DFT results

crystal  space group  case  method  result
C5 Ta4 Zr1  R3̄m, no. 166  Zr-site Mn, 1/4 substitution  DFT (PBE)  a 3.177 Å; c 39.07 Å; average bond length at the dopant site (6 nearest neighbors) 2.234 Å; volume change per atom -1.279 %
rock-salt ZrC  Fm3̄m, no. 225  C-site P, 1/16 substitution  DFT (PBEsol)  a 4.707 Å; average bond length at the dopant site (6 nearest neighbors) 2.464 Å; volume change per atom 2.498 %